Calculated properties

vitreous In2O3, reaction In-O + CH3OH → In-OCH3 + H-O of one molecule with one In-O bond, at one 2.24 Å bond picked for a low transition state, with the attacked In bonded to 5 O, and the leaving O to 4 In at angles of 97°, 101° and 135° to the bond, in the product
functional: r²SCAN+rVV10
remark: a learned potential made the glass; other bonds change too; the molecule falls apart with no barrier
distance of the departing oxygen atom from the attacked indium atom: 3.47 angstrom
distance between the attacked In and the O of the molecule: 2.16 angstrom
distance between the O of the molecule and the transferred H: 1.51 angstrom
O(leaving)–H(transferred) distance: 1.01 angstrom

amorphous InGaZnO4, reaction In-O + HF → In-F + H-O of one molecule with one In-O bond, at one 2.12 Å bond picked for a low transition state, with the attacked In bonded to 6 O, and the leaving O to 1 Zn and 2 In at angles of 116° and 138° to the bond, in the product
functional: r²SCAN+rVV10
remark: a learned potential made the glass; other bonds change too; the molecule falls apart with no barrier; the attacked bond doesn't fully break
distance of the departing oxygen atom from the attacked indium atom: 2.40 angstrom
distance between the attacked In and the F of the molecule: 2.39 angstrom
distance between the F of the molecule and the transferred H: 1.66 angstrom
O(leaving)–H(transferred) distance: 0.99 angstrom